Cd5ZnSSe5 (#8), uniaxial [010] strain of +1.2% by Stillinger-Weber (force field) -> elastic strain energy 1.018 meV/atom, uniaxial stress (tension positive) 1.023 GPa